Calculated properties

At the LAK on r2SCAN geometries level, an In atom (bonded to 5 O; 3.15 Å from the defect) at interstitial H (charge +1; as a hydroxyl; nearest metals In at 2.4 Å, In at 2.6 Å, In at 2.7 Å, In at 2.8 Å and In at 3.1 Å) in amorphous In-Ga-Zn oxide (In:Ga:Zn = 10:1:1) (remark: such values missed their lab check, which had only other elements; a learned potential made the glass) shows a quadrupole coupling constant C_Q of ¹¹⁵In of -156 MHz.